Simulation summary

Calculations on NiY2BaO5(100) [Immm] (NiY2BaO5-terminated, with NiY2BaO5 beneath) with r2SCAN+U yield an unoccupied surface-state position below the conduction band edge of 0.15 eV and an isotropic surface stress f (tensile positive) of 1.1 N/m.

With r2SCAN+rVV10 with HSE06 band edges, we obtain for a vacancy on the Te sublattice (V_Te) in GaTeCl [Pnnm] (under the most favorable growth conditions for the defect) (remark: further charges may be stable) an E_f(q = +2, E_F = E_VBM) of -0.01 eV, an E_f(q = +1, E_F = E_VBM) of 1.04 eV, an E_f(q = 0, E_F = E_VBM) of 1.48 eV, an E_f(q = -1, E_F = E_VBM) of 3.76 eV and an E_f(q = -2, E_F = E_VBM) of 5.90 eV.

With r2SCAN+rVV10 with HSE06 band edges, we obtain for a Nb dopant on a Sn site (Nb_Sn) in 1T-SnSe2 [P-3m1] (under the most favorable growth conditions for the defect) a formation energy with the Fermi level at midgap of 0.70 eV.

Calculations on a vacancy on the Cu sublattice (V_Cu) in AlInCu2Se4 [I-4] (2c (0, 0.5, 0.25)) with DD-RSH-CAM yield an acceptor ionization energy (0/-) of 0.08 eV and a transition level ε(0/-) measured down from the CBM of 1.96 eV.